First-principles data

Mg$_{2}$AgIn [I4/mmm, tetragonal] by DFT-r2SCAN -> cell volume per atom 20 Å^3/atom
Sr$_{2}$Eu(BO$_{3}$)$_{2}$ [C2/m, monoclinic] by DFT-r2SCAN -> cell volume per atom 13 Å^3/atom
Ta$_{2}$WMn [Fm$\bar{3}$m, cubic] by DFT-r2SCAN -> cell volume per atom 16 Å^3/atom
ZrVGe [I4/mmm, tetragonal] by DFT-r2SCAN -> cell volume per atom 17 Å^3/atom
Ta$_{5}$Mn$_{4}$Rh [P4/mmm, tetragonal] by DFT-r2SCAN -> cell volume per atom 14 Å^3/atom
Sc2MnFeGe2 [Ibam] by DFT-r2SCAN -> cell volume per atom 17 Å^3/atom
BaSrNbO4 [I4mm] by DFT-r2SCAN -> cell volume per atom 15 Å^3/atom
BaSn$_{2}$BrF$_{5}$ [P4/nmm, tetragonal] by DFT-r2SCAN -> cell volume per atom 18 Å^3/atom